According to r2SCAN, trigonal FrKNaP in P3̄m1 (remark: doubtful: two programs disagree under PBEsol) has a Poisson's ratio (Hill average) of 0.198. According to LDA, rock-salt SrO has a Poisson's ratio (Hill average) of 0.245, a longitudinal speed of sound in a polycrystal of 5.990 km/s, a transverse speed of sound in a polycrystal of 3.480 km/s and an elastic Debye temperature of 452.9 K. In the lab, it shows a Poisson's ratio of 0.212 (rock salt, single crystal, 300 K, Hill average from single-crystal constants, ultrasonic pulse), a longitudinal speed of sound of 5.77 km/s (rock salt, polycrystal), a transverse speed of sound of 3.43 km/s (rock salt, single crystal, 300 K, Hill average from single-crystal constants, ultrasonic pulse) and a Debye temperature of 437.8 K (rock salt, 298 K, from elastic constants, Hill average of single-crystal elastic constants, ultrasonic pulse). At the LDA level, Pt7Sn in Fm-3m shows a Poisson's ratio (Hill average) of 0.398, a longitudinal speed of sound in a polycrystal of 4.193 km/s, a transverse speed of sound in a polycrystal of 1.728 km/s and an elastic Debye temperature of 234.5 K. According to PBEsol, cubic Mg₆SnO₈ in Fm3̄m has a Poisson's ratio (Hill average) of 0.213, a longitudinal speed of sound in a polycrystal of 7.889 km/s, a transverse speed of sound in a polycrystal of 4.766 km/s and an elastic Debye temperature of 718.6 K.